With DFT-r2SCAN, we obtain for Ba₂Sr₈Mg (C2/m) an elastic constant (C44) of 7.0 GPa, an elastic constant (C55) of 4.5 GPa, an elastic constant (C66) of 7.4 GPa, an elastic constant (C15) of -1.6 GPa, an elastic constant (C25) of 3.5 GPa and an elastic constant (C35) of -0.3 GPa.
With DFT-r2SCAN, we obtain for Mg₃ZnIn₃ (Cmmm) a wavelength (dip in reflectance) of 500 nm and a reflectance (dip in reflectance) of 72 %.
Calculations on Mg₃Pt₃In₂ (P6₃/mcm) with DFT-r2SCAN yield an electrons per atom (filled shells, Pt 5d) of 9.3, a band centre from the Fermi level (filled shells, Pt 5d) of -3.21 eV, an electrons per atom (filled shells, In 5s) of 1.2, a band centre from the Fermi level (filled shells, In 5s) of -6.56 eV, an electrons per atom (filled shells, In 5p) of 2.5 and a band centre from the Fermi level (filled shells, In 5p) of -4.11 eV.
Calculations on C₁₄H₁₁ErN₂O₁₁ (P1̄) with r²SCAN+rVV10 shifted to the HSE06 gap (remark: 4f levels left out) yield an onset of direct absorption at 1 per μm of 3.92 eV, a calculated onset above band gap of 0.09 eV, an onset of direct absorption at 10 per μm of 4.01 eV, a direct absorption at 589 nm of 0.00 per μm and an efficiency of an ideal solar cell 0.5 μm thick by direct absorption of 0.1 %.
With DFT-r2SCAN, we obtain for Ca₃PtAl₃Si₂ (P6̄2m) a reflectance (450 nm) of 42 %, a reflectance (550 nm) of 53 %, a reflectance (633 nm) of 51 % and a reflectance (650 nm) of 50 %.
With r²SCAN+U+rVV10, we obtain for Cs2KMoCl6 (Fm-3m) a field gradient Vzz (Cs) of 0.00 ×10²¹ V/m², a field gradient Vzz (K) of 0.00 ×10²¹ V/m², a field gradient Vzz (Mo) of 0.00 ×10²¹ V/m², a field gradient Vzz (Cl) of 9.80 ×10²¹ V/m², a field gradient's asymmetry (Cl) of 0.00 and a quadrupole coupling size (Cl) of 19.4 MHz.
Calculations on Na₂Ge₂S₅ (Cmcm) with DFT-r2SCAN yield an elastic constant (C11) of 34.6 GPa, an elastic constant (C12) of 18.7 GPa, an elastic constant (C13) of 10.7 GPa, an elastic constant (C22) of 29.4 GPa, an elastic constant (C23) of 9.0 GPa and an elastic constant (C33) of 41.5 GPa.
With r²SCAN+rVV10, we obtain for K₂AgYbCl₆ (R3̄m) a volume of 28.3 Å³ per atom.
With r²SCAN+rVV10 shifted to the HSE06 gap, we obtain for Ru₃(CO)₆Cl₆·8H₂O (P1̄) a refractive index at 589 nm (at 44° from a) of 1.78, a refractive index at 589 nm (at 29° from b) of 1.80 and a refractive index at 589 nm (at 45° from c) of 1.83.
Calculations on Ag2Ga2TeSe3 (C2) with DFT-r2SCAN yield a r2SCAN gap without the coupling of 0.85 eV.
With r²SCAN+rVV10 shifted to the HSE06 gap, we obtain for TlDyCdCl₆ (P3̄1c) a refractive index at 589 nm (across c) of 1.85 and a refractive index at 589 nm (along c) of 1.84.
With r²SCAN+rVV10, we obtain for Ba2SeS (I41/amd) a mean Bader charge (Ba) of 1.45 e, a mean Bader charge (Se) of -1.43 e and a mean Bader charge (S) of -1.47 e.
Calculations on Sc2HfS5 (Cmcm) with DFT-r2SCAN yield an electrons per atom (filled shells, Sc 3d) of 1.6, an electrons per atom (filled shells, Hf 5d) of 2.6, an electrons per atom (filled shells, S 3p) of 4.8 and a band centre from the valence band top (filled shells, S 3p) of -2.46 eV.
Calculations on CuIn₄ (P4/mmm) with DFT-r2SCAN yield a resistivity times mean free path along worst axis of 10.4 ×10⁻¹⁶ Ω m².
Calculations on GaSnS₃ (P2₁) with r²SCAN+rVV10 yield a field gradient Vzz (Ga) of 3.47 ×10²¹ V/m², a field gradient's asymmetry (Ga) of 0.81, a quadrupole coupling size (Ga) of 14.3 MHz, a highest NQR line (Ga) of 7.91 MHz, a field gradient Vzz (Sn) of -3.66 ×10²¹ V/m² and a field gradient's asymmetry (Sn) of 0.19.
With DFT-r2SCAN, we obtain for La₈Co₃Pt₂ (C2/m) a mean Bader charge (La) of 1.06 e, a mean Bader charge (Co) of -1.53 e and a mean Bader charge (Pt) of -1.95 e.